{"compound": "Zr-for-Al substitution at the Σ5 (310)[001] symmetric tilt grain boundary in RhAl of CsCl type", "system": "solute on the Al site 1.3 Å away from the interface plane, boundary area of 0.84 nm² per solute atom", "method": "DFT-r2SCAN", "remark": "not checked against measurements", "segregation energy from a substitutional site in bulk RhAl (negative if bound) [eV]": -0.31}